First-principles data

## monoclinic SnCu$_4$SiS$_6$ in Cm
PET-OMat-S (machine-learned potential) results
S-wave velocity of the polycrystalline material: 2.685 km s⁻¹
Debye temperature from elastic constants: 334.3 K